{"formula": "m-HfO₂", "case": "point defect P(O), O site type: 4 × Hf at mean 2.20 Å, spin polarization 0 μB at q = +5 and 1 μB at q = +4, metastable minimum used for q = +5", "xc": "DD-r2SCAN + one-dimensional multiphonon theory with HSE06 coupling", "remark": "it has rearranged away from the named sites; one charge is never the lowest (negative U); an unsure charge correction; the carrier moves to other atoms on the way, and a lower barrier may exist; one vibration describes it poorly; other routes probably dominate; depends on where the coupling is taken; such values missed their lab check badly, and real capture can be far faster", "direct non-radiative multiphonon capture cross-section for electrons at room temperature, defect initially in charge state +5 [cm²]": 8.4e-21}
{"formula": "corundum (Al₂O₃)", "case": "point defect Pd(Al), M_tot = 1 μ_B at q = -2, M_tot = 0 μ_B at q = -3", "xc": "DD-r2SCAN + one-dimensional multiphonon theory with HSE06 coupling", "remark": "other routes probably dominate; such values missed their lab check badly, and real capture can be far faster", "direct non-radiative multiphonon capture cross-section for electrons at room temperature, defect initially in charge state -2 [cm²]": 1.5e-21}
{"formula": "beta-Si₃N₄", "case": "(V(N) + Ge(Si)) complex, N site type: 3 × Si at mean 1.74 Å, spin polarization 1 μB at q = -2 and 0 μB at q = -3, metastable minimum used for q = -2", "xc": "HSE06 + one-dimensional multiphonon theory", "remark": "it has rearranged away from the named sites; other routes probably dominate; the repulsion is overstated; such values missed their lab check badly, and real capture can be far faster", "direct non-radiative multiphonon capture cross-section for electrons at room temperature, defect initially in charge state -2 [cm²]": 1.4e-23, "direct non-radiative multiphonon capture cross-section for electrons at 450 K, defect initially in charge state -2 [cm²]": 1e-22, "electron capture coefficient Cn at room temperature by direct multiphonon capture, initial charge state -2 [cm³/s]": 1.9e-16, "local Arrhenius activation energy of the electron-capture cross-section σn at about 300 K, trap charge -2 before capture [eV]": 0.14}
{"formula": "Si₂N₂O", "sg": "#36", "case": "point defect V(O), M_tot = 1 μ_B at q = +1, M_tot = 0 μ_B at q = 0", "xc": "r2SCAN + one-dimensional multiphonon theory with HSE06 coupling", "remark": "one charge is never the lowest (negative U); from an extrapolated curve; such values missed their lab check badly, and real capture can be far faster", "direct non-radiative multiphonon capture cross-section for holes at room temperature, defect initially in charge state 0 [cm²]": 1.9e-16}
{"formula": "diamond cubic Si", "case": "(Hᵢ + Sb(Si)) complex, M_tot = 0 μ_B at q = +2, M_tot = 1 μ_B at q = +1", "xc": "HSE06 + one-dimensional multiphonon theory", "remark": "one charge is never the lowest (negative U); the pair isn't bound at some charges; from an extrapolated curve; other routes probably dominate; such values missed their lab check badly, and real capture can be far faster", "direct non-radiative multiphonon capture cross-section for electrons at room temperature, defect initially in charge state +2 [cm²]": 2.6e-18, "direct non-radiative multiphonon capture cross-section for electrons at 150 K, defect initially in charge state +2 [cm²]": 5.3e-20, "direct non-radiative multiphonon capture cross-section for electrons at 450 K, defect initially in charge state +2 [cm²]": 3.6e-17, "electron capture coefficient Cn at room temperature by direct multiphonon capture, initial charge state +2 [cm³/s]": 5.3e-11, "local Arrhenius activation energy of the electron-capture cross-section σn at about 300 K, trap charge +2 before capture [eV]": 0.17}
{"formula": "alpha-Ge", "case": "point defect Os(Ge), M_tot = 0 μ_B at q = 0, M_tot = 1 μ_B at q = -1", "xc": "HSE06 + one-dimensional multiphonon theory", "remark": "from an extrapolated curve; such values missed their lab check badly, and real capture can be far faster", "direct non-radiative multiphonon capture cross-section for electrons at room temperature, defect initially in charge state 0 [cm²]": 2.3e-15, "direct non-radiative multiphonon capture cross-section for electrons at 150 K, defect initially in charge state 0 [cm²]": 2.1e-15, "direct non-radiative multiphonon capture cross-section for electrons at 450 K, defect initially in charge state 0 [cm²]": 2e-15, "electron capture coefficient Cn at room temperature by direct multiphonon capture, initial charge state 0 [cm³/s]": 5.8e-08, "local Arrhenius activation energy of the electron-capture cross-section σn at about 300 K, trap charge 0 before capture [eV]": 0.00}
{"formula": "4H-SiC", "sg": "#186", "case": "point defect S(C), h configuration on the C sublattice, M(q = +1) = 1 μ_B, M(q = 0) = 0 μ_B", "xc": "HSE06 + one-dimensional multiphonon theory", "remark": "from an extrapolated curve; near or past the s-wave limit, so it only shows fast capture; such values missed their lab check badly, and real capture can be far faster", "direct non-radiative multiphonon capture cross-section for electrons at room temperature, defect initially in charge state +1 [cm²]": 3.9e-13, "direct non-radiative multiphonon capture cross-section for electrons at 150 K, defect initially in charge state +1 [cm²]": 7.7e-13, "direct non-radiative multiphonon capture cross-section for electrons at 450 K, defect initially in charge state +1 [cm²]": 2.5e-13, "electron capture coefficient Cn at room temperature by direct multiphonon capture, initial charge state +1 [cm³/s]": 7.6e-06, "local Arrhenius activation energy of the electron-capture cross-section σn at about 300 K, trap charge +1 before capture [eV]": -0.03}
{"formula": "wurtzite AlN", "case": "point defect Ge(N), M_tot = 2 μ_B at q = +3, M_tot = 3 μ_B at q = +2", "xc": "HSE06 + one-dimensional multiphonon theory", "remark": "one charge is never the lowest (negative U); a lower electronic state was found; one vibration describes it poorly; other routes probably dominate; such values missed their lab check badly, and real capture can be far faster", "direct non-radiative multiphonon capture cross-section for electrons at room temperature, defect initially in charge state +3 [cm²]": 1.9e-23, "direct non-radiative multiphonon capture cross-section for electrons at 150 K, defect initially in charge state +3 [cm²]": 1.1e-23, "direct non-radiative multiphonon capture cross-section for electrons at 450 K, defect initially in charge state +3 [cm²]": 5.7e-23, "electron capture coefficient Cn at room temperature by direct multiphonon capture, initial charge state +3 [cm³/s]": 4e-16, "local Arrhenius activation energy of the electron-capture cross-section σn at about 300 K, trap charge +3 before capture [eV]": 0.05}
{"formula": "alpha-quartz SiO2", "sg": "P3221", "case": "As on Si's site next to interstitial H, net spin 0 μB at charge +2 and 1 μB at charge +1", "xc": "HISS + one-dimensional multiphonon theory with HSE06 coupling", "remark": "it has rearranged away from the named sites; one charge is never the lowest (negative U); the pair isn't bound at some charges; one vibration describes it poorly; the repulsion is overstated; such values missed their lab check badly, and real capture can be far faster", "direct non-radiative multiphonon capture cross-section for holes at room temperature, defect initially in charge state +1 [cm²]": 1.8e-24}
{"formula": "wurtzite GaN", "case": "point defect Cu(Ga), M_tot = 3 μ_B at q = +1, M_tot = 2 μ_B at q = 0", "xc": "DD-r2SCAN + one-dimensional multiphonon theory with HSE06 coupling", "remark": "near or past the s-wave limit, so it only shows fast capture; such values missed their lab check badly, and real capture can be far faster", "direct non-radiative multiphonon capture cross-section for holes at room temperature, defect initially in charge state 0 [cm²]": 6.8e-15}
{"formula": "bixbyite In₂O₃", "case": "point defect Cr(In), In site with 6 O ligands, mean bond length 2.19 Å, net spin moment 1 μB when the charge is +2 and 2 μB when it is +1", "xc": "DD-r2SCAN + one-dimensional multiphonon theory with HSE06 coupling", "remark": "other routes probably dominate; depends on where the coupling is taken; such values missed their lab check badly, and real capture can be far faster", "direct non-radiative multiphonon capture cross-section for electrons at room temperature, defect initially in charge state +2 [cm²]": 1.2e-20}
{"formula": "zinc blende InP", "sg": "#216", "case": "point defect V(P), M_tot = 1 μ_B at q = 0, M_tot = 0 μ_B at q = -1", "xc": "HSE06 + one-dimensional multiphonon theory", "remark": "one charge is never the lowest (negative U); other routes probably dominate; such values missed their lab check badly, and real capture can be far faster", "direct non-radiative multiphonon capture cross-section for electrons at room temperature, defect initially in charge state 0 [cm²]": 2.3e-17, "direct non-radiative multiphonon capture cross-section for electrons at 150 K, defect initially in charge state 0 [cm²]": 4.4e-17, "direct non-radiative multiphonon capture cross-section for electrons at 450 K, defect initially in charge state 0 [cm²]": 1.5e-17, "electron capture coefficient Cn at room temperature by direct multiphonon capture, initial charge state 0 [cm³/s]": 9.4e-10, "local Arrhenius activation energy of the electron-capture cross-section σn at about 300 K, trap charge 0 before capture [eV]": -0.02}
{"formula": "diamond (C)", "case": "point defect Be(C), M_tot = 1 μ_B at q = -1, M_tot = 0 μ_B at q = -2", "xc": "HISS + one-dimensional multiphonon theory with HSE06 coupling", "remark": "from an extrapolated curve; other routes probably dominate; such values missed their lab check badly, and real capture can be far faster", "direct non-radiative multiphonon capture cross-section for holes at room temperature, defect initially in charge state -2 [cm²]": 2.1e-21}
{"formula": "InGaZnO₄", "sg": "#10", "case": "point defect Os(Ga), cation-ordered cell, M = 1 μB at charge +2, M = 0 μB at charge +1", "xc": "HISS + one-dimensional multiphonon theory with HSE06 coupling", "remark": "the spin is unsure; from an extrapolated curve; such values missed their lab check badly, and real capture can be far faster", "direct non-radiative multiphonon capture cross-section for holes at room temperature, defect initially in charge state +1 [cm²]": 1.1e-24}
{"formula": "zincite (ZnO)", "case": "point defect N(O), M_tot = 1 μ_B at q = 0, M_tot = 0 μ_B at q = -1", "xc": "DD-r2SCAN + one-dimensional multiphonon theory with HSE06 coupling", "remark": "this level is far from its measurements; such values missed their lab check badly, and real capture can be far faster", "direct non-radiative multiphonon capture cross-section for electrons at room temperature, defect initially in charge state 0 [cm²]": 4.7e-18}
{"formula": "β-Ga₂O₃", "case": "point defect Mn(Ga), Ga site with 6 O ligands, mean bond length 2.00 Å, net spin moment 3 μB when the charge is +1 and 4 μB when it is 0", "xc": "DD-r2SCAN + one-dimensional multiphonon theory with HSE06 coupling", "remark": "from an extrapolated curve; other routes probably dominate; depends on where the coupling is taken; such values missed their lab check badly, and real capture can be far faster", "direct non-radiative multiphonon capture cross-section for electrons at room temperature, defect initially in charge state +1 [cm²]": 3e-19}
{"formula": "hexagonal La2O3", "sg": "P-3m1", "case": "Al on La's site, net spin 1 μB at charge +1 and 0 μB at charge 0", "xc": "DD-r2SCAN + one-dimensional multiphonon theory with HSE06 coupling", "remark": "the host also self-traps holes; from an extrapolated curve; such values missed their lab check badly, and real capture can be far faster", "direct non-radiative multiphonon capture cross-section for holes at room temperature, defect initially in charge state 0 [cm²]": 6.6e-15}
{"formula": "monoclinic ZrO₂", "sg": "#14", "case": "point defect V(O), O site type: 4 × Zr at mean 2.21 Å, spin polarization 1 μB at q = +1 and 0 μB at q = 0, metastable minimum used for q = +1", "xc": "HSE06 + one-dimensional multiphonon theory", "remark": "other routes probably dominate; near or past the s-wave limit, so it only shows fast capture; such values missed their lab check badly, and real capture can be far faster", "direct non-radiative multiphonon capture cross-section for electrons at room temperature, defect initially in charge state +1 [cm²]": 3.1e-15, "direct non-radiative multiphonon capture cross-section for electrons at 150 K, defect initially in charge state +1 [cm²]": 3.1e-15, "direct non-radiative multiphonon capture cross-section for electrons at 450 K, defect initially in charge state +1 [cm²]": 4e-15, "electron capture coefficient Cn at room temperature by direct multiphonon capture, initial charge state +1 [cm³/s]": 2.1e-08, "local Arrhenius activation energy of the electron-capture cross-section σn at about 300 K, trap charge +1 before capture [eV]": 0.01}